Calculated properties

When the neutral point defect V_Ge in hexagonal GeNTi2 (space group P63/mmc) is calculated with r2SCAN with the RPA's correction, the formation energy of a neutral Ge vacancy including the random phase approximation correction is 1.64 eV.